When a dilute Ir solute in C40 TaSi2 (space group P6422) is calculated with r2SCAN, the heat of solution of Ir on Si's site is 0.76 eV, the heat of solution of Ir on Si's site at saturation is 2.24 eV and the change of volume by one atom of Ir on Si's site is 4.9 Å³.